DFT results

r²SCAN+rVV10 gives Cu2SnPS4F (P21) a net magnetization of 0.0 μB per atom.

r2SCAN meta-GGA gives orthorhombic Mg3ScN3 (Pnma) a net magnetization of 0.0 μB per atom.

r2SCAN meta-GGA gives trigonal Be3WMo2N6 (P3m1) a net magnetization of 0.0 μB per atom.

r²SCAN+rVV10 gives triclinic LaCuSiTe4 (P-1) a net magnetization of 0.0 μB per atom.

r2SCAN meta-GGA gives triclinic Mg2Ga2O5 (P-1) a net magnetization of 0.0 μB per atom.

r2SCAN meta-GGA predicts that orthorhombic Gd2Mg2O5 (Pnma) has a net magnetization of 0.0 μB per atom.

r2SCAN meta-GGA gives tetragonal Ti2CrMn2C2 (I4/mmm) a net magnetization of 0.5 μB per atom.

r2SCAN meta-GGA gives orthorhombic Sr4O3 (Pmmm) a net magnetization of 0.0 μB per atom.

r²SCAN+rVV10 gives orthorhombic Cu(OH)Br (Pbca) a net magnetization of 0.0 μB per atom.

r²SCAN+U+rVV10 gives triclinic MnNbP2O6 (P1) a net magnetization of 0.0 μB per atom.

r2SCAN meta-GGA predicts that orthorhombic LaTaCuSi (Pmmm) has a net magnetization of 0.0 μB per atom.

r2SCAN meta-GGA predicts that trigonal Ag3Ge2 (P-3m1) has a net magnetization of 0.0 μB per atom.